Ag3Na2KO6 (C2/m, No. 12) / r2SCAN / mean distance from the Na site to its 10 nearest neighbours: 2.693 Å